Computed values

According to r²SCAN, As$_{2}$S$_{3}$SeSr (space group P1) has a shear modulus (VRH average) of 8.40 GPa, a Young's modulus E in the Hill approximation of 22.17 GPa, a formation energy referenced to the P1 phases of SrAs$_{2}$S$_{4}$ and SrAs$_{2}$Se$_{4}$ of -2.175 meV/atom, a ν$_{H}$ of 0.320, a polycrystalline longitudinal sound velocity of 3.001 km/s and an isotropic aggregate V$_{S}$ of 1.544 km/s.
According to MACE-MPA-0 (machine-learned potential), HfS$_{8}$Ti$_{3}$ (space group R-3m) has a shear modulus (VRH average) of 27.02 GPa, a Young's modulus E in the Hill approximation of 68.25 GPa, an ω$_{max}$(Γ) of the simulation cell of 349.0 cm-1, a ν$_{H}$ of 0.263, a polycrystalline longitudinal sound velocity of 4.681 km/s and an isotropic aggregate V$_{S}$ of 2.655 km/s.
At the PET-OMat-S (machine-learned potential) level, V5W3Pd4 (space group I4mm) shows a shear modulus (VRH average) of 31.05 GPa, a Young's modulus E in the Hill approximation of 88.42 GPa, an ω$_{max}$(Γ) of the simulation cell of 310.1 cm-1, a formation energy referenced to the P4/nmm phases of V$_{2}$Pd and W$_{2}$Pd of 45.32 meV/atom, a ν$_{H}$ of 0.424 and a polycrystalline longitudinal sound velocity of 4.515 km/s.
At the PET-OMat-S (machine-learned potential) level, AuGaSc (space group P6$_{3}$/mmc) shows a shear modulus (VRH average) of 45.17 GPa, a Young's modulus E in the Hill approximation of 117.7 GPa, an elastic stiffness c11 of 205.7 GPa, an elastic stiffness c12 of 91.75 GPa, an elastic stiffness c13 of 57.04 GPa and an elastic stiffness c33 of 120.5 GPa.
According to PET-OMat-S (machine-learned potential), strontium thiogallate (space group I422) has a shear modulus (VRH average) of 20.63 GPa, a Young's modulus E in the Hill approximation of 51.75 GPa, an elastic stiffness c11 of 53.20 GPa, an elastic stiffness c12 of 23.74 GPa, an elastic stiffness c13 of 16.29 GPa and an elastic stiffness c33 of 106.3 GPa.
At the MACE-MPA-0 (machine-learned potential) level, Ti4TaN4 (space group I4/m) shows a shear modulus (VRH average) of 141.6 GPa, a Young's modulus E in the Hill approximation of 354.4 GPa, an elastic stiffness c11 of 444.2 GPa, an elastic stiffness c12 of 144.5 GPa, an elastic stiffness c13 of 124.2 GPa and an elastic stiffness c33 of 464.0 GPa.
According to SevenNet-0 (machine-learned potential), Au4InSb3O8 (space group R-3m) has a shear modulus (VRH average) of 12.57 GPa, a Young's modulus E in the Hill approximation of 35.78 GPa, an elastic stiffness c11 of 89.07 GPa, an elastic stiffness c12 of 46.04 GPa, an elastic stiffness c13 of 81.48 GPa and an elastic stiffness c33 of 206.4 GPa.
At the PET-MAD-S 1.6+D3(BJ) (machine-learned potential) level, ordered Sc0.2In0.4Al0.2Ga0.2N (space group Cm, #8) shows a shear modulus (VRH average) of 70.19 GPa, a Young's modulus E in the Hill approximation of 184.0 GPa, an ω$_{max}$(Γ) of the simulation cell of 708.1 cm-1, a formation energy referenced to the Cm phases of ScIn$_{2}$Ga$_{2}$N$_{5}$ and ScIn$_{2}$Al$_{2}$N$_{5}$ of 1.583 meV/atom, a ν$_{H}$ of 0.310 and a polycrystalline longitudinal sound velocity of 6.786 km/s.
According to PET-MAD-S 1.6 (machine-learned potential), Ag$_{2}$AuCu$_{5}$In$_{6}$Sn$_{2}$ (space group Fmm2) has a shear modulus (VRH average) of 18.82 GPa, a Young's modulus E in the Hill approximation of 51.89 GPa, an ω$_{max}$(Γ) of the simulation cell of 198.7 cm-1, a formation energy referenced to the Pmm2 phases of Au$_{3}$AgIn$_{3}$Sn and Cu$_{3}$AgIn$_{3}$Sn of 7.619 meV/atom, a ν$_{H}$ of 0.378 and a polycrystalline longitudinal sound velocity of 3.264 km/s.
At the MACE-MPA-0+D3(BJ) (machine-learned potential) level, cubic strontium stannate (space group Pm-3m) shows a shear modulus (VRH average) of 89.09 GPa, a Young's modulus E in the Hill approximation of 222.5 GPa, an elastic stiffness c11 of 292.9 GPa, an elastic stiffness c12 of 75.21 GPa, an elastic stiffness c44 of 77.90 GPa and a ν$_{H}$ of 0.249.
At the MACE-MPA-0 (machine-learned potential) level, TiMn4Te4 (space group I4/m) shows a shear modulus (VRH average) of 23.05 GPa, a Young's modulus E in the Hill approximation of 58.46 GPa, an elastic stiffness c11 of 60.88 GPa, an elastic stiffness c12 of 40.98 GPa, an elastic stiffness c13 of 23.01 GPa and an elastic stiffness c33 of 82.58 GPa.
According to PET-OMAD-S (machine-learned potential), NbPt2Pd6 (space group C2/m) has a shear modulus (VRH average) of 74.01 GPa, a Young's modulus E in the Hill approximation of 198.8 GPa, a ν$_{H}$ of 0.343, a polycrystalline longitudinal sound velocity of 4.710 km/s, an isotropic aggregate V$_{S}$ of 2.302 km/s and a Debye temperature Θ$_{D}$ from the average sound velocity of 313.4 K.
At the PET-OMat-S (machine-learned potential) level, Mo$_{7}$N$_{8}$Ti (space group P-6m2) shows a shear modulus (VRH average) of 201.7 GPa, a Young's modulus E in the Hill approximation of 504.3 GPa, an elastic stiffness c11 of 567.2 GPa, an elastic stiffness c12 of 206.4 GPa, an elastic stiffness c13 of 198.5 GPa and an elastic stiffness c33 of 694.4 GPa.
According to PET-OMat-S (machine-learned potential), MoNi$_{2}$Ti$_{3}$ (space group P4/mmm) has a shear modulus (VRH average) of 45.04 GPa, a Young's modulus E in the Hill approximation of 123.2 GPa, an elastic stiffness c11 of 223.6 GPa, an elastic stiffness c12 of 155.3 GPa, an elastic stiffness c13 of 99.15 GPa and an elastic stiffness c33 of 241.2 GPa.
According to MACE-MPA-0 (machine-learned potential), Mo$_{13}$Nb$_{2}$Ta (space group P4/mmm) has a shear modulus (VRH average) of 106.2 GPa, a Young's modulus E in the Hill approximation of 285.2 GPa, an ω$_{max}$(Γ) of the simulation cell of 250.1 cm-1, a formation energy referenced to the Pm-3m phases of Nb$_{3}$Mo$_{13}$ and Ta$_{3}$Mo$_{13}$ of 0.254 meV/atom, a ν$_{H}$ of 0.343 and a polycrystalline longitudinal sound velocity of 6.544 km/s.
At the r²SCAN level, AlCoPtTi (space group I-4m2) shows a shear modulus (VRH average) of 86.78 GPa, a Young's modulus E in the Hill approximation of 228.2 GPa, an elastic stiffness c11 of 269.4 GPa, an elastic stiffness c12 of 172.2 GPa, an elastic stiffness c13 of 164.6 GPa and an elastic stiffness c33 of 308.6 GPa.
According to EAM (force field), Au$_{5}$Pd$_{3}$ (space group Cmmm) has a shear modulus (VRH average) of 35.29 GPa, a Young's modulus E in the Hill approximation of 99.21 GPa, an ω$_{max}$(Γ) of the simulation cell of 158.1 cm-1, a ν$_{H}$ of 0.406, a polycrystalline longitudinal sound velocity of 3.638 km/s and an isotropic aggregate V$_{S}$ of 1.449 km/s.
At the MACE-MPA-0 (machine-learned potential) level, Mn2Fe5Co (space group P-6m2) shows a shear modulus (VRH average) of 78.98 GPa, a Young's modulus E in the Hill approximation of 204.8 GPa, an elastic stiffness c11 of 314.5 GPa, an elastic stiffness c12 of 154.0 GPa, an elastic stiffness c13 of 63.11 GPa and an elastic stiffness c33 of 327.8 GPa.
According to MACE-MPA-0 (machine-learned potential), AuBiIn (space group P3m1) has a shear modulus (VRH average) of 12.08 GPa, a Young's modulus E in the Hill approximation of 33.69 GPa, an elastic stiffness c11 of 67.89 GPa, an elastic stiffness c12 of 43.21 GPa, an elastic stiffness c13 of 47.87 GPa and an elastic stiffness c33 of 66.12 GPa.
According to PET-OMat-S (machine-learned potential), CdCl$_{6}$CsSc (space group P312) has a shear modulus (VRH average) of 5.57 GPa, a Young's modulus E in the Hill approximation of 14.78 GPa, an elastic stiffness c11 of 29.25 GPa, an elastic stiffness c12 of 14.38 GPa, an elastic stiffness c13 of 9.32 GPa and an elastic stiffness c33 of 14.32 GPa.
At the MACE-MPA-0+D3(BJ) (machine-learned potential) level, Li$_{4}$O$_{8}$SeTe (space group P222$_{1}$) shows a shear modulus (VRH average) of 42.22 GPa, a Young's modulus E in the Hill approximation of 108.3 GPa, an ω$_{max}$(Γ) of the simulation cell of 731.1 cm-1, a formation energy referenced to the P4122 phases of Li$_{2}$TeO$_{4}$ and Li$_{2}$SeO$_{4}$ of 6.442 meV/atom, a ν$_{H}$ of 0.282 and a polycrystalline longitudinal sound velocity of 5.802 km/s.
At the GGA-PBEsol level, MoO$_{12}$RuSr$_{4}$Ti$_{2}$ (space group I4/mmm) shows a shear modulus (VRH average) of 103.8 GPa, a Young's modulus E in the Hill approximation of 263.4 GPa, an ω$_{max}$(Γ) of the simulation cell of 788.4 cm-1, a formation energy referenced to the P4/mmm phases of Sr$_{2}$TiRuO$_{6}$ and Sr$_{2}$TiMoO$_{6}$ of -41.96 meV/atom, a ν$_{H}$ of 0.268 and a polycrystalline longitudinal sound velocity of 7.507 km/s.
According to PET-MAD-S 1.6 (machine-learned potential), Pd8AgTe2 (space group C2/m) has a shear modulus (VRH average) of 25.91 GPa, a Young's modulus E in the Hill approximation of 71.60 GPa, a ν$_{H}$ of 0.381, a polycrystalline longitudinal sound velocity of 3.536 km/s, an isotropic aggregate V$_{S}$ of 1.548 km/s and a Debye temperature Θ$_{D}$ from the average sound velocity of 202.6 K.
At the PET-OMat-S (machine-learned potential) level, AgCd$_{2}$Cu$_{3}$I$_{8}$ (space group C2) shows a shear modulus (VRH average) of 7.54 GPa, a Young's modulus E in the Hill approximation of 19.44 GPa, an ω$_{max}$(Γ) of the simulation cell of 137.1 cm-1, a formation energy referenced to the I-42m phases of Ag$_{2}$CdI$_{4}$ and Cu$_{2}$CdI$_{4}$ of 3.017 meV/atom, a ν$_{H}$ of 0.288 and a polycrystalline longitudinal sound velocity of 2.225 km/s.